First-principles data

Calculations on SiCl3N(C(CH3)(NCH3))(CH3)* → SiCl2N(C(CH3)(NCH3))(CH3)* + Cl* on the Si-terminated IrSi(011) surface (b < a < c) with optB88-vdW//rev-vdW-DF2 (remark: the same calculation in rev-vdW-DF2 missed its lab check; DFT didn't follow the whole path) yield an apparent activation barrier, referenced to the gas-phase reactant of -1.09 eV. Calculations on bis(ethylcyclopentadienyl)ruthenium adsorbed on a full inhibitor layer of 1,3-dimethylimidazol-2-ylidene (bound by IMe + H* → C5H9N2*; 0.7 per nm²) on amorphous SiO2 with 4.1 OH per nm² (1.45 nm² cell) with r2SCAN+rVV10 (remark: not checked against measurements; one patch of a glass that a learned potential made; the slab has a lower form) yield a non-dissociative adsorption energy (negative if bound) of -1.01 eV. Calculations on the reaction [C4H9O3P]H* + Ru(EtCp)2 → [C4H9O3P]Ru(EtCp)* + EtCpH (Ru(EtCp)2 = bis(ethylcyclopentadienyl)ruthenium) at a full inhibitor layer of butylphosphonic acid (bound by BuPO3H2 + OH* → PC4H10O3* + H2O; 1.4 per nm²), less one molecule per cell, on amorphous WO3 with 4.1 OH per nm² (a model of tungsten's native oxide) (1.46 nm² cell) with optB88-vdW//r2SCAN+rVV10 (remark: not checked against measurements; one patch of a glass that a learned potential made) yield an ETS relative to the separated reactants of 0.70 eV, a surface reaction barrier starting from the adsorbed state of 2.34 eV, a reaction energy to the adsorbed products, relative to the separated reactants of -0.49 eV and an E(separated products) − E(separated reactants) of 1.64 eV. With B2GP-PLYP-D3(BJ)//ωB97X-D3(BJ), we obtain for the gas-phase dissociative ionization e⁻ + BH(NEt2) → BH + NEt2⁺ (rearranged) + 2 e⁻ (remark: not checked against measurements) a 0 K thermochemical limit for the reaction of 9.77 eV. With PBE0-D3(BJ), we obtain for gaseous Zn(mmp)2 (mmp: 1-methoxy-2-methyl-2-propoxo) a permanent dipole moment of 2.54 D, an E_HOMO of -6.59 eV, a calculated E_LUMO − E_HOMO of 6.29 eV, a zero-point energy (ZPE) of 834.6 kJ mol⁻¹, a standard entropy S° at 298 K of 585 J/(mol K) and a harmonic frequency of the mode with the highest IR intensity of 1160 1/cm. Calculations on an ordered monolayer of the phosphonic acid C10H6F17O3P (R-PO(OH)2 → RPO3H* + ½ H2, R = 1H,1H,2H,2H-perfluorodecyl) on bare W(110) (3.54 molecules per nm², 1 per cell) with BEEF-vdW on rev-vdW-DF2 geometries (remark: this kind of calculation missed its lab check; such changes were mostly too negative) yield a work function difference (coated minus uncoated) of -0.04 eV. Calculations on an O vacancy in amorphous In2O3 with r²SCAN (remark: a learned potential made the glass; not checked against measurements) yield a standard deviation over samples of the barrier to long-range migration out of the deepest site, charge state +2 of 0.26 eV. Calculations on interstitial hydrogen in low-density amorphous InGaZnO4 (5.53 g/cm³) (site average) with HISS (remark: a learned potential made the glass; not checked against measurements; leaves out levels buried in the valence band, so may be too shallow; some of its traps are shallow in r2SCAN, and may ionise in a larger cell) yield a filled Kohn-Sham defect level relative to the conduction band minimum (charge -1, as a hydroxyl beside two trapped electrons) of -1.50 eV. Calculations on MoO2Br2 on Br-precovered Mo(110) (5.3 Br/nm²) (simulation cell of 1.12 nm² in the surface plane) with rev-vdW-DF2 (remark: this method missed its lab check on clean surfaces; the layer rearranges into a higher form than its reference, and a lower one may exist) yield a surface binding energy of the adsorbate, Eb (negative if bound) of -3.59 eV. Calculations on vacancy-assisted diffusion of substitutional copper on titanium sites in rock-salt TiN (path: the lowest for long-range travel) with GGA-PBEsol (remark: a rival form or path lies close; not checked against measurements) yield a lowest principal value of the elastic dipole difference, saddle point minus orientation-averaged ground state (positive = expansive) of 3.7 eV, a middle principal value of the elastic dipole difference between the transition state and the orientational average of the ground state, positive for expansion of 11.3 eV and a largest principal value of the saddle-point elastic dipole tensor relative to the orientationally averaged ground-state dipole tensor (positive for lattice expansion) of 21.9 eV. Calculations on the band of the Si-H stretch of SiH bonded to three Si (3 modes per cell) at the reacting site before the step Si-H* + Si(nPr)Cl3 → Si-Si(nPr)Cl2* + HCl on H-passivated Si(100)-2×1 surface made up of H–Si–Si–H dimers (lateral cell size 1.2 nm²) with r2SCAN+rVV10 yield a mean harmonic wavenumber weighted by IR intensity of 2159 1/cm, an anharmonicity-corrected wavenumber (Morse model) of 2078 1/cm and a vibrational wavenumber in the harmonic approximation with hydrogen exchanged for deuterium of 1553 1/cm. With PBEsol ΔSCF on r2SCAN+rVV10 geometries, we obtain for a surface O atom (bonded to Al, and to Mo of the adsorbate; level with the adsorbate-free surface's top heavy atom) beside the adsorbed product of the step O-H* + MoO2Cl2 → O-MoO2Cl* + HCl on (10-10)-oriented AlN whose outermost Al atoms each carry one OH and whose outermost N atoms each carry one H (adsorbed at a surface density of 1.08 × 10¹⁴ per cm²) (remark: its lab check passed, but had no case like this; the surface is metastable, as it has a lower form; the product may have lower forms) an EB(O 1s) (adsorbate-free surface E_vac = 0, calibrated to one experimental line) of 535.90 eV. Calculations on the gas-phase ligand-exchange reaction SiF4 + Al(C2H5)3 → SiF3CH2CH3 + Al(C2H5)2F with r2SCAN-D4//ωB97X-D3(BJ) (remark: not checked against measurements) yield an activation enthalpy at 298 K relative to the separated reactants on the singlet surface of 19.9 kJ mol⁻¹. Calculations on an isolated pair of neutral N and Tl atoms (lowest electronic state found, relative to the separate atoms) with scalar-relativistic ωB97M-V (remark: not checked against measurements; lacks spin-orbit coupling, which matters here) yield an interaction energy at a separation of 1.4 Å of 8.115 eV, an interaction energy at a separation of 1.5 Å of 4.423 eV, an interaction energy at a separation of 1.6 Å of 2.252 eV, an interaction energy at a separation of 1.8 Å of -0.292 eV and an interaction energy at a separation of 2 Å of -1.224 eV. Calculations on gaseous AcOEt (name: ethyl acetate) with PBE0-D3(BJ)//ωB97X-D3(BJ) (remark: not checked against measurements; not a one-electron transition, so may not be a spectrum's first strong band; the ion is at best metastable) yield a negative-ion vertical detachment energy (ion made up of loosely held fragments) of 3.51 eV. With HSE06 on r2SCAN+rVV10 geometries, we obtain for (Lu, Ta) co-doped monoclinic Hf0.5Zr0.5O2 (P21/c) with 6.25% Lu and 6.25% Ta on the cation sites (σ = 0, single SQS configuration, Hf14Zr14Lu2Ta2O64) (remark: not checked against measurements) a highest occupied state relative to that of the ferroelectric Pca2_1 phase (anion alignment) of 0.02 eV and a CBO with respect to the polar Pca21 phase, aligned at the anions of -0.17 eV.